Q: What does r²SCAN give for the phosphorus-magnesium pair (P_C–Mg_Si) in 4H-SiC (P63mc) (4H polytype, charge -1, C3v symmetry, local vibrational mode: the highest of 5, mostly of atoms other than the defect's Mg, 2-fold degenerate) (remark: may lie within the host's longitudinal optical band)?
A: The wave number within the harmonic approximation is 975 cm^-1.

Task: estimate the rev-vdW-DF2//r²SCAN+rVV10 result for the reaction InCH3(g) → InCH3* (adsorption of a growth species) on 2×2-reconstructed InN(0001) surface with N adatoms and H coverage (1.30 nm² supercell) (remark: not checked against measurements; a bond of the slab itself opens).
Answer: adsorption energy E_ads (negative if bound) -1.77 eV

Task: estimate the optB88-vdW on rev-vdW-DF2 geometries result for an ordered monolayer of the carboxylic acid C5H10O2 (R-COOH → RCOO* + ½ H2, R = butyl) on bare TiC(100) (4.29 molecules per nm², 2 per cell) (remark: not checked against measurements).
Answer: grafting energy per molecule from the vapour onto the ungrafted surface (favourable when negative) -1.57 eV

Task: estimate the rev-vdW-DF2 result for an ordered monolayer of the carboxylic acid C5H10O2 (R-COOH → RCOO* + ½ H2, R = butyl) on clean titanium (0001) surface (Γ = 3.85 molecules nm⁻², 2/cell) (remark: this kind of calculation missed its lab check; r2SCAN+rVV10's magnetism here may be an artefact; a carboxylate has bent over, and binds through its carbon too; without spin, though the layer may be magnetic).
Answer: monolayer thickness d between the uppermost atoms of the uncoated substrate and of the molecules, neglecting H 5.6 Å

Task: estimate the r²SCAN+rVV10 result for the reaction GeH3SiH3(g) + H* → SiH3* + GeH4(g) (exchange with a surface group; the molecule's Si atom gives one of its own H atoms to the leaving group, and takes the surface's) at a surface Si atom on H:Si(111) surface (cell area 1.15 nm²).
Answer: Si···Si distance at the TS (bond formation) 3.54 Å, saddle-point distance R(Si···H) of the bond formed in the reaction 2.19 Å, saddle-point distance R(H···Ge) of the bond formed in the reaction 1.71 Å, saddle-point distance R(Si···Ge) of the bond broken in the reaction 2.82 Å, interatomic Si-H distance at the TS for the shorter of two bonds that break 1.52 Å and transition-state Si-H bond length, longer of the two bonds broken 1.65 Å

Q: What does ωB97M-V/C-PCM//B3LYP-D4 with no outer waters give for the reaction [Ce(H2O)8]³⁺ + SO3²⁻ ⇌ [Ce(SO3)(H2O)7]⁺ + H2O in aqueous solution (ligand, in any protonation state: sulfite) (remark: the same calculation in ωB97M-V/SMD missed its lab check)?
A: The log10 of the association constant at 25 °C is 30.5.

Q: What does r²SCAN+rVV10 give for (0001)-oriented wurtzite-type Al0.86B0.14N between Ru(0001) electrodes at zero bias (monodomain ordered-alloy slab of 8 cation planes, minority cations forming zigzag chains, hcp Ru strained to be commensurate with the slab) (remark: not checked against measurements)?
A: The minimum in-plane principal strain applied to the electrode to match the film (positive for tension) is -1.0 % and the major principal strain imposed on the electrode to fit the film (positive in tension) is -0.8 %.

Q: What does RPBE on r²SCAN geometries give for one impact of a neutral 25 eV Xe atom on restructured form of amorphous SiO2 with F (normal incidence, aimed 0.1 Å from the highest Si atom, on a line passing 0.89 Å from an F 0.8 Å above the top and 0.10 Å from an Si 0.4 Å below the top, slab at 0 K, at the moment of greatest force on the projectile) (remark: not checked against measurements; one trajectory, not a mean; a learned potential made the glass)?
A: The potential energy change ΔE_pot from the resting slab and far-off projectile is 11.06 eV.